crystal; space group; case; functional; theoretical band gap [eV]; expt.
CaC2-type yttrium dicarbide; -; +1.8% shear strain between [100] and [001]; DFT-PBEsol; 0.00; unstrained YC2 (CaC2 type (C11a), body-centred tetragonal, I4/mmm): band gap 0 eV (a metal, no gap)
Co2LiSi; Fm-3m; -; HSEsol; 0.00; -
2H-barium nickelate; -; -2% biaxial strain in the (11-20) plane; DFT-PBEsol; 1.00; -
Ca5Bi2O2; P4/mmm; +2.4% biaxial strain in the (001) plane; RS-DDH; 1.43; -